[DFT-HSE06] CuGa2LaMg (I-4m2), lead replacing magnesium, substitution level 1/5: energy of substitution = -0.05 eV
[DFT-HSE06] Ga2S2Te (I41md), As substituting for Te, 1 in 6 (remark: doubtful): calculated maximum bandgap in the neighbourhood of the Fermi energy = 1.499 eV